DFT results

We ran r2SCAN on SrSi2-type BaSi2 and found that its density is 4.21 g/cm³, its energy above competing phases is 22 meV/atom and its cohesive energy is 4.22 eV/atom. In the lab, BaSi2 (orthorhombic BaSi2 type, Pnma) shows a density of 3.68 g/cm³.